First-principles data

With AM05, we obtain for neutral H in an interstitial position (H_i) in wurtzite CdTe (P63mc) (36-atom host supercell, Te-rich regime) (remark: doubtful: it includes the strain energy of another functional's geometry) an E_form of 1.73 eV.

Calculations on a free-standing 2D crystal of rhombohedral Ga2TeSe (R3m) (1-layer) with PBE (remark: doubtful) yield a valence band maximum below the vacuum level of 5.08 eV.

Calculations on a neutral vacancy on the Mn sublattice (V_Mn) in rhombohedral MnO (R-3m) (supercell size: 28 atoms) with PBE yield a net spin magnetic moment per cell of 3 Bohr magnetons and a largest local magnetic moment (spin contribution) of 4.344 Bohr magnetons.

Calculations on rhombohedral NiBi2TiS6 (R3) with r2SCAN (remark: not the ground state) yield a largest local magnetic moment (spin contribution) of 1.348 Bohr magnetons.